compound; case; method; r(Mo···O) of the scissile bond in the transition structure [Å]; magnitude of the imaginary frequency at the transition state in the rigid-slab approximation [cm⁻¹]; Bader charge on the adsorbate in the transition state (net) [e]; zero-point energy correction to the forward activation energy [eV]
reaction MoO(acac)2* → Mo(acac)2* + O* on Mo(321); acac: acetylacetonate; rev-vdW-DF2; 2.68; 186; -3.40; -0.03